DFT results

At the BEEF-vdW on rev-vdW-DF2 geometries level, an ordered monolayer of the thiol C12H23F3S (R-SH → RS* + ½ H2, R = 12,12,12-trifluorododecyl) on bare Co(0001) (4.76 molecules per nm², 1 per cell) (remark: not checked against measurements; uncertain by about 0.2 μB) shows a spin moment of the ferromagnetic slab after coating minus that before of -0.5 μB per molecule.